DFT results

Within DFT-r2SCAN, GaCmTeO₆ [P-31c, no. 163] is found to have a conduction-band effective mass parallel to the ab plane of 0.42 m₀ and an electron effective mass me* along the c direction of 0.52 m₀. Within r²SCAN+rVV10, C24H30N4NiO2 [P-1] is found to have an effective mass of electrons of 44.00 m₀.